Computed values

Formula; Space group; Theory; Result
Li4CdO3; R-3m; r²SCAN; "Bader volume averaged over Li sites 2.9 Å3; Bader volume averaged over Cd sites 14.1 Å3; Bader volume averaged over O sites 16.3 Å3"
La3Pd2Zn2Si4; Immm; r²SCAN; "Bader volume averaged over La sites 21.7 Å3; Bader volume averaged over Pd sites 23.5 Å3; Bader volume averaged over Zn sites 15.6 Å3; Bader volume averaged over Si sites 20.8 Å3"
Cs2Hg3I8; Cm; r²SCAN+rVV10; "Bader volume averaged over Cs sites 40.7 Å3; Bader volume averaged over Hg sites 27.9 Å3; Bader volume averaged over I sites 49.8 Å3"
Zr3Te; P4/mmm; r²SCAN; "Bader volume averaged over Zr sites 20.4 Å3; Bader volume averaged over Te sites 28.9 Å3"
Ni5PdSe12; C2/m; r²SCAN+rVV10; "Bader volume averaged over Ni sites 10.3 Å3; Bader volume averaged over Pd sites 15.4 Å3; Bader volume averaged over Se sites 22.9 Å3"
ordered Sr0.25Ca0.75Pt2; R3m; r²SCAN; "Bader volume averaged over Sr sites 16.4 Å3; Bader volume averaged over Ca sites 12.9 Å3; Bader volume averaged over Pt sites 21.6 Å3"
TiSbSe4; C2/m; r²SCAN+rVV10; "Bader volume averaged over Ti sites 9.8 Å3; Bader volume averaged over Sb sites 18.9 Å3; Bader volume averaged over Se sites 30.0 Å3"
K2Ba3Cu2Sb2S10; C2/m; r²SCAN+rVV10; "Bader volume averaged over K sites 21.6 Å3; Bader volume averaged over Ba sites 25.5 Å3; Bader volume averaged over Cu sites 13.0 Å3; Bader volume averaged over Sb sites 24.5 Å3; Bader volume averaged over S sites 28.1 Å3"
RbNa2HgF8; P-1; r²SCAN; "Bader volume averaged over Rb sites 25.5 Å3; Bader volume averaged over Na sites 8.8 Å3; Bader volume averaged over Hg sites 14.0 Å3; Bader volume averaged over F sites 16.7 Å3"
Li3AuSe2; Ibam; r²SCAN; "Bader volume averaged over Li sites 3.8 Å3; Bader volume averaged over Au sites 29.7 Å3; Bader volume averaged over Se sites 38.0 Å3"
silver tantalate; Pnma; r²SCAN; "Bader volume averaged over Ag sites 16.4 Å3; Bader volume averaged over Ta sites 8.8 Å3; Bader volume averaged over O sites 11.8 Å3"
ordered Ba3GeBr1.5Cl0.5; C2/m; r²SCAN+rVV10; "Bader volume averaged over Ba sites 31.6 Å3; Bader volume averaged over Ge sites 50.7 Å3; Bader volume averaged over Br sites 43.5 Å3; Bader volume averaged over Cl sites 35.4 Å3"
TiRh5Zn2; I4/mmm; r²SCAN; "Bader volume averaged over Ti sites 8.9 Å3; Bader volume averaged over Rh sites 15.8 Å3; Bader volume averaged over Zn sites 10.8 Å3"
NaRuMo2O8; C2/m; r²SCAN+U; "Bader volume averaged over Na sites 8.6 Å3; Bader volume averaged over Ru sites 11.5 Å3; Bader volume averaged over Mo sites 11.5 Å3; Bader volume averaged over O sites 16.5 Å3"
BaAuIn2Al; I4mm; r²SCAN; "Bader volume averaged over Ba sites 27.2 Å3; Bader volume averaged over Au sites 31.7 Å3; Bader volume averaged over In sites 26.7 Å3; Bader volume averaged over Al sites 18.1 Å3"
UTeBr3; P2/c; r²SCAN+rVV10; "Bader volume averaged over U sites 21.0 Å3; Bader volume averaged over Te sites 41.9 Å3; Bader volume averaged over Br sites 37.3 Å3"